formula	system	theory	remark	energy of adsorption on the initially bare film, per HCl (negative when energetically favoured) [eV]
free-standing HfO$_2$ slab (parent phase: polar orthorhombic Pca21, orientation: (100), cation layers: 6)	polar along c, each face carrying 1 HCl per 25 Å² surface cell	PBEsol on r²SCAN+rVV10 geometries	not checked against measurements; the bare film is only metastable	-1.625